First-principles data

## ordered InSe<sub>0.5</sub>S<sub>0.5</sub> [Cm], freestanding sheet, 1 monolayer
PBE+D3(BJ) results
formation energy: -0.47 eV/atom